First-principles data

CuIn<sub>5</sub>O<sub>8</sub> [No. 216], neutral O monovacancy (VO) (next to 4 In), 28-atom supercell; GGA-PBE; mean outward relaxation of the nearest neighbours around the defect -0.037 Å; largest host-atom relaxation distance 0.281 Å
AgCu [P4/nmm]; r2SCAN meta-GGA; near-Fermi-level density of states (DOS, window half-width ≈ 0.4 eV) 0.270 states/eV per atom
S<sub>4</sub>VW [No. 187], neutral W monovacancy (v<sub>W</sub>), 24-atom simulation cell, with respect to the elemental phases; PBE+D3(BJ); formation energy 6.44 eV
AsBiGaIn [No. 160], (11-20) surface, d<sub>slab</sub> = 4.4 Å; PET-OMat-S (machine-learned potential); γ<sub>surf</sub> 0.30 J m-2